DFT results

Task: estimate the HISS result for monoclinic AuKBr3 (#12).
Answer: calculated Eg 1.49 eV